Simulation summary

Q: What does r²SCAN give for the Al_Mg defect in ordered Mg2Sn0.5Si0.5O4 (F-43m, no. 216) (site fraction 1/8)?
A: The cell length a is 8.350 Å, the average bond length at the dopant site (6 nearest neighbors) is 1.963 Å and the atomic volume change ΔΩ/Ω_0 is 0.419 %.

Q: What does PET-OMat-S (machine-learned potential) give for In7As2Sb5 (R3m, no. 160)?
A: The Hill shear modulus is 17.40 GPa, the Young's modulus E in the Hill approximation is 45.38 GPa, the second-order elastic constant C11 is 66.11 GPa, the second-order elastic constant C12 is 27.72 GPa, the second-order elastic constant C13 is 20.67 GPa and the second-order elastic constant C33 is 76.56 GPa.